Simulation summary

PBEsol ΔSCF on HSE06 geometries gives an O atom (bonded to 3 Al at 1.79 to 1.86 Å; 2.7 Å from the defect's centre; 1.2 Å into the amorphous Al2O3 from the interface) at an O vacancy (charge 0; 1.1 Å into the amorphous In3GaZn2O8 from the interface) in a stack of amorphous Al2O3 film on amorphous In3GaZn2O8 (remark: atoms' shifts narrowly missed their lab check; one small model of the interface; includes a wider rearrangement of the stack; atoms move off their sites) an E_B − ⟨E_B⟩ for O 1s (average taken inside the amorphous Al2O3 without the defect) of 0.44 eV, a ΔE_init(O 1s) relative to the mean binding energy inside defect-free a-Al2O3 of 0.63 eV and a final-state term in ΔE_B(O 1s), taking the interior mean of the defect-free amorphous Al2O3 as zero of -0.19 eV. r²SCAN gives an O atom (neighbours Ga at 1.84 Å (which has 4 O), Ga at 1.95 Å (3 O), Zn at 2.03 Å (4 O), Zn at 2.38 Å (5 O); 3.26 Å from the defect) at an O vacancy (charge 0; the missing O was bonded to 2 Ga and 1 Zn; nearest metals Ga at 1.5 Å, Ga at 1.5 Å, Zn at 2.3 Å, Ga at 2.9 Å and Ga at 3.3 Å) in gallium zinc oxide (amorphous, 2 Ga per 1 Zn) (remark: such values missed their lab check; a learned potential made the glass) a NQCC C_Q for ¹⁷O of -3.68 MHz and a η_Q of 0.81. optB86b-vdW on r2SCAN geometries gives Ti diffusion via vacancies in NiSi2 (Fm-3m, no. 225) (Ni-site substitutional–vacancy pair, vacancy also on the Ni site) (remark: not checked against measurements) a solute–vacancy binding enthalpy at 0 K (positive when the pair is bound) of 0.75 eV. r2SCAN on HSE06 geometries gives Ca on Al's site next to a vacancy of N in wurtzite AlN (P63mc) (charge +1, spin 1/2, about Cs symmetry, nucleus: N with 4 Al at 1.85 to 1.93 Å, 1.85 Å from the atom with the most spin, mean of 2 alike) (remark: in a test radical the isotropic part was over 25% off the all-electron value) an a_iso(¹⁴N) of 5.73 MHz and a ¹⁴N dipolar HFCC A_dip (A∥ = A_iso + 2A_dip) of 1.12 MHz. ωB97M-V/C-PCM//B3LYP-D4 predicts that the aqueous cleavage of the Si-N bond of Si(OPO(OH)2)(OH)2-NHSiH3 (a cluster model of nitride in phosphoric acid) by F⁻ with NH4⁺ (3 additional explicit water molecules, 1 M preassociated etchant, associative pathway) (remark: this method missed its lab check) has a free energy of the pre-reaction complex with respect to the isolated reactants at 25 °C of -30.7 kJ mol⁻¹, a Gibbs free energy of the first transition state (Si-F bond formation) relative to the separated reactants at 25 °C of 15.6 kJ mol⁻¹, a G(adduct intermediate) − G(separated reactants) at 25 °C of -46.1 kJ mol⁻¹, a Gibbs free energy of TS2 (Si–N bond cleavage) relative to the separated reactants at 25 °C of -36.0 kJ mol⁻¹ and a relative free energy of the product complex (PC) at 25 °C, with the sum of the isolated reactants set to zero of -50.4 kJ mol⁻¹. ωB97M-V//r2SCAN+rVV10 predicts that the reaction Al(CH3)2* + H* → AlCH3* + CH4(g) (elimination from an adsorbed fragment; the group's CH3 leaves with the other site's H) at two bonded surface atoms (Ga-H and N-Al(CH3)2) on otherwise clean (10-10)-oriented GaN surface (1.32 nm² simulation cell) (remark: not checked against measurements; the surface rearranged as it relaxed) has a desorption energy of the gas-phase product of 0.35 eV. harmonic transition-state theory on r2SCAN+rVV10//rev-vdW-DF2 predicts that Cl abstraction by adsorbed Al(N(CH3)2)3 from CuCl* to form Al(N(CH3)2)3Cl* and Cu* over θ phase CuAl2(101) terminated by Al and Cu (remark: the same calculation in rev-vdW-DF2 missed its lab check on barriers; the surface itself rearranges) has a log10 of the forward rate coefficient in s⁻¹ per surface site at 200 °C, for unit coverages of the reactants of -2.7, a log10 of the forward rate coefficient in s⁻¹ per surface site at 300 °C, for unit coverages of the reactants of -0.2, a log10 of the forward rate coefficient in s⁻¹ per surface site at 400 °C, for unit coverages of the reactants of 1.6 and a log10 of the reverse rate constant in s⁻¹ at 300 °C, per site at unit coverages of 1.5. harmonic transition-state theory on RPBE//rev-vdW-DF2 gives the reaction Rh(acac)(cod)* → Rh(acac)* + cod* on Rh(111) precovered with 5.1 H per nm² (1.57 nm² cell, acac: acetylacetonate, cod: 1,5-cyclooctadiene) (remark: only an estimate, as no saddle converged; may be too fast, as any rise to the separated fragments isn't counted; the reactant is unbound in this method, so this means little) a base-10 logarithm of the forward reaction rate constant in s⁻¹ at 200 °C of -1.3, a base-10 logarithm of the forward reaction rate constant in s⁻¹ at 300 °C of 1.7 and a base-10 logarithm of the forward reaction rate constant in s⁻¹ at 400 °C of 3.8.